| crystal | symmetry | case | theory | remark | result |
|---|---|---|---|---|---|
| CsLiOsO₄ | #82 | - | MACE-MPA-0 (machine-learned potential) | - | incompressibility 24 GPa |
| CoCu₄In₇ | #35 | - | MACE-MPA-0 (machine-learned potential) | without LO-TO splitting | maximum zone-center phonon frequency (no LO-TO splitting) 183 cm^-1 |
| C₆H₆N₂O₂ | #33 | - | GLLB-SC | - | harmonic average of the effective mass of holes over crystal directions 5.628 mₑ |
| Si₂CSn | #25 | under 1.5 GPa | r²SCAN | - | b 4.541 Å; mass per unit volume 4.610 g/cm³; mean nearest-neighbour distance 2.197 Å; distance from carbon to the furthest atom in its first coordination sphere 2.271 Å |